{"formula": "amorphous SiO2 with 4.1 OH per nm²", "case": "bis(ethylcyclopentadienyl)ruthenium adsorbed on a full inhibitor layer of acetylacetone (enol) (bound by Hacac → C5H7O2* + H*; 0.7 per nm²), 1.45 nm² cell", "xc": "rev-vdW-DF2//r²SCAN+rVV10", "remark": "not checked against measurements; one patch of a glass that a learned potential made; the slab has a lower form", "molecular adsorption energy (negative if bound) [eV]": -0.98}
{"formula": "amorphous Si3N4 film surface with NH2 and NH site densities of 4.3 and 4.3 nm⁻², respectively", "case": "dimethylbis(methylcyclopentadienyl)hafnium adsorbed on a full inhibitor layer of acetic acid (bound by AcOH + NH2* → C2H3O2* + NH3; 4.3 per nm²), less one molecule per cell,, 1.16 nm² cell", "xc": "optB88-vdW//r²SCAN+rVV10", "remark": "not checked against measurements; crowded by its periodic images; one patch of a glass that a learned potential made; the slab has a lower form", "molecular adsorption energy (negative if bound) [eV]": -1.24}